amorphous InGaZnO4 with a low mass density of 5.24 g cm⁻³, O atom (neighbours Ga at 1.85 Å (which has 4 O), In at 2.07 Å (5 O), Zn at 2.07 Å (5 O)), quenched structure 2, no defects, broadening of 1 eV, energy axis shifted so the ZnO peak matches experiment
functional: r2SCAN with half a core hole
remark: such values missed their lab check; a learned potential made the glass
oxygen K-edge photoabsorption onset (defined by σ reaching 0.25 Mb): 531.76 eV
O K-edge XAS centroid (528–548 eV): 538.77 eV
position of the only O K-edge absorption peak: 535.0 eV